Simulation summary

Q: What does r2SCAN give for Mg3SbAs (space group Cmme) (remark: doubtful: the cell and its end members may not have kept one structure)?
A: The energy of mixing from Mg3As2 and Mg3Sb2 in the Pn-3m structure is 7.648 meV/atom.